DFT results

Within r²SCAN, Fe1 Ni1 Si2 (space group Cm) is found to have a bulk modulus B of 208 GPa.